Calculations on substitutional Al on the Ga site (Al$_{\mathrm{Ga}}$) in GaRuSr$_{2}$ (R3m) (with 14.3% aluminum) with GGA-PBEsol yield a density of states within about 0.4 eV of the Fermi level of 0.687 states/eV per atom.

With r2SCAN+SOC, we obtain for PtAu7 (Fm-3m) a density of states within about 0.4 eV of the Fermi level of 0.287 states/eV per atom.

Calculations on Ti$_{2}$Zr$_{4}$Ge$_{3}$ (Amm2) with GGA-PBEsol yield a density of states within about 0.4 eV of the Fermi level of 0.775 states/eV per atom and an energy of mixing from Zr2Ge and Ti2Ge in the P-62m structure of 113.3 meV/atom.

Calculations on As substituting for Co in hcp Co (P63/mmc) (1 in 36) with GGA-PBEsol yield a density of states within about 0.4 eV of the Fermi level of 0.991 states/eV per atom, a spin polarisation near the Fermi level of -42.84 % and a largest spin moment on one atom of 1.673 μB.

With r2SCAN+SOC, we obtain for Zr substituting for Nb (site 1 of 2) in Hf4Nb2TiC7 (Imm2) (1 in 4) a density of states within about 0.4 eV of the Fermi level of 0.207 states/eV per atom.

Calculations on a neutral C-site vacancy (V$_{\mathrm{C}}$) (site 1 of 5) in Nb$_{2}$Si$_{3}$C$_{5}$ (P3m1) (calculated in a cell of 40 atoms) with HSE06 hybrid DFT yield a density of states within about 0.4 eV of the Fermi level of 0.241 states/eV per atom.

With GGA-PBEsol, we obtain for Sc substituting for Ta in C15 TaV2 (Fd-3m) (12.5% Sc) a density of states within about 0.4 eV of the Fermi level of 1.438 states/eV per atom.

Calculations on neutral H at an interstitial site (H$_{\mathrm{i}}$) in Zn$_{2}$Au$_{2}$Mg$_{3}$ (Cmmm) (calculated in a cell of 28 atoms) with GGA-PBEsol (remark: doubtful) yield a density of states within about 0.4 eV of the Fermi level of 0.255 states/eV per atom.

Calculations on substitutional Al on the Co site (Al$_{\mathrm{Co}}$) (6-fold site) in Co$_{7}$Zr$_{4}$Ge$_{6}$ (Im-3m) (on 1 of 14 sublattice sites) with DFT-LDA yield a density of states within about 0.4 eV of the Fermi level of 0.665 states/eV per atom.

With HISS+SOC, we obtain for Zn substituting for Nb in 2H-NbS2 (P63/mmc) (1 in 8) (remark: doubtful: the cells may differ in a second way, such as a distortion that only some of them made, so their differences needn't come from the stated change) a density of states within about 0.4 eV of the Fermi level of 0.419 states/eV per atom.

Calculations on substitutional Na on the Si site (Na$_{\mathrm{Si}}$) in dizirconium silicide (I4/mcm) (on 1 of 8 sublattice sites) with r2SCAN+SOC yield a density of states within about 0.4 eV of the Fermi level of 0.590 states/eV per atom.

Calculations on substitutional Zn on the Co site (Zn$_{\mathrm{Co}}$) in PtCo$_{3}$Sc$_{2}$ (R-3m) (with 16.7% zinc) with DFT-LDA yield a density of states within about 0.4 eV of the Fermi level of 1.059 states/eV per atom, a spin polarisation near the Fermi level of -25.26 %, a net spin moment of the cell of 2.861 μB and a largest spin moment on one atom of 0.752 μB.

With GGA-PBEsol, we obtain for neutral H at an interstitial site (H$_{\mathrm{i}}$) in ruthenium (calculated in a cell of 36 atoms) a density of states within about 0.4 eV of the Fermi level of 0.747 states/eV per atom.

Calculations on CrB-type manganese monoboride with GGA-PBEsol yield a density of states within about 0.4 eV of the Fermi level of 0.674 states/eV per atom, a spin polarisation near the Fermi level of 26.04 % and a largest spin moment on one atom of 1.648 μB.

With MS0, we obtain for neutral C at an interstitial site (C$_{\mathrm{i}}$) in Ga$_{2}$Nb$_{5}$Sb (I4/mcm) (calculated in a cell of 32 atoms) a density of states within about 0.4 eV of the Fermi level of 0.369 states/eV per atom.

With HISS, we obtain for a neutral Pt-site vacancy (V$_{\mathrm{Pt}}$) (next to 5 Al, 3 Cu and 3 Pt) in Al$_{3}$Cu$_{3}$Pt$_{4}$ (P3m1) (calculated in a cell of 30 atoms) a density of states within about 0.4 eV of the Fermi level of 0.271 states/eV per atom.